First-principles data

| compound | space group | case | functional | remark | result | experiment |
|---|---|---|---|---|---|---|
| HfTiN2 | P4/mmm | - | DFT (r2SCAN) | - | ρ_calc 9.90 g/cm^3; decomposition energy (negative if stable) 46 meV atom⁻¹; cohesive energy (E_coh) 7.04 eV/atom; D(EF) 0.40 per eV per atom | - |
| LiMn₆Si₆ | P6/mmm, no. 191 | - | DFT (r2SCAN) | - | shear elastic modulus 107 GPa; Young's modulus 257 GPa | - |
| ordered Sn₀.₅Ge₀.₅Se | R3m, no. 160 | - | hybrid DFT (HSE06) | - | computed Eg (direct) 0.44 eV; computed band gap with SOC 0.39 eV | - |
| CdGeN2 | Pna21 | - | r2SCAN+rVV10 | - | E_form -0.15 eV/atom | - |
| GdH₆K₂Li | Fm3̄m, no. 225 | - | r2SCAN+rVV10 | - | largest local moment 6.83 μ_B; μ0M 0.00 T; ferromagnetic stabilization energy relative to the lowest competing magnetic order -1 meV per magnetic atom | - |
| TiFeGe2 | Pbam | (001) surface | DFT (r2SCAN) | - | work function Φ 4.96 eV | - |
| Ag₃Cu₃P₂S₈ | P1, no. 1 | - | the study of doping limits (r2SCAN, against HSE06's band edges) | - | upper limit of the Fermi level under n-type doping, measured down from the CBM 1.38 eV; Fermi-level limit for hole doping, measured upward from the top of the valence band -0.72 eV | - |
| Ga2Al4O8(O2) | Pnnm | (100) surface | r2SCAN+rVV10 | - | semi-local DFT electron affinity (EA) 4.22 eV; semilocal ionization energy 8.48 eV | - |
| BeC₂N₄Zn(101) surface | I4̄2d, no. 122 | - | DFT (r2SCAN) | - | E_surf 0.69 J m-2 | - |
| AlCu₂Hf₂InPt₂(101) surface | P4̄m2, no. 115 | - | DFT (r2SCAN) | - | E_surf 1.67 J m-2 | - |
| MoTe₂(0001) surface | P6̄2c, no. 190 | - | r2SCAN+rVV10 | - | ionisation energy 5.08 eV | MoTe2 (P63/mmc): ionisation energy = 4.9 eV ((0001) face, photoemission) |
| Zr2O3I2 | C2/m | (001) surface | DFT (r2SCAN) | - | ionisation energy 5.59 eV | - |
| K4Na14Ba9O18 | P4mm | - | hybrid DFT (HSE06) | - | computed band-gap energy 3.06 eV | - |
| SiTiZr₂(111) surface | P4₂/n, no. 86 | - | DFT (r2SCAN) | - | work function Φ 3.60 eV | - |
| layered CrLiO₂(0001) surface | R3̄m, no. 166 | - | DFT (r2SCAN) | - | E_surf 1.15 J m-2 | - |
| Cu₃Mg₂O₆Ta | C2/m, no. 12 | - | hybrid DFT (HSE06) | - | computed Eg (direct) 3.06 eV; computed band gap with SOC 3.04 eV | - |
| CN₃Ti₅ | R3, no. 146 | - | DFT-PBEsol | - | Wulff-shape surface energy Σγ_hkl A_hkl/ΣA_hkl 1.81 J m-2; Wulff area ratio A_{hkl}/A_total for the dominant form 100 %; equilibrium morphology flatness 1.01; equilibrium crystal shape (ECS) elongation 1; sphericity of the equilibrium crystal shape 0.81; formation energy of a 5-nanometer particle -1.398 eV/atom | - |
| Ca₁₆Ge₂₃Y₂₄Zn | Amm2, no. 38 | - | DFT (r2SCAN) | the magnetic order is undecided | largest local moment 0.31 μ_B; μ0M 0.03 T; absolute DOS spin polarization at EF 14 %; ferromagnetic stabilization energy relative to the lowest competing magnetic order -6 meV per magnetic atom | - |
| AgTa₄ | C2/m, no. 12 | - | DFT (r2SCAN) | - | computed band-gap energy 0.00 eV | - |
| 2H-CSi | P6₃mc, no. 186 | - | HSE06 with spin-orbit coupling where it matters, over all directions | - | electron effective mass m* 0.34 m₀ | CSi (phase not stated): electron mass = 0.6 m_e |
| Fe3NiAl4 | P4/mmm | (101) surface | DFT (r2SCAN) | - | work function Φ 4.28 eV | - |
| Sr9Fe5WO21 | Cm | - | r2SCAN+U | - | E_form -2.55 eV/atom | - |
| La3IrO6 | R-3 | (21-31) surface | DFT (r2SCAN) | - | E_surf 0.94 J m-2 | - |
| AsIrSe | P2₁, no. 4 | neutral As vacancy | r2SCAN+rVV10 | - | total magnetic moment change ΔM upon vacancy formation 1 μ_B | - |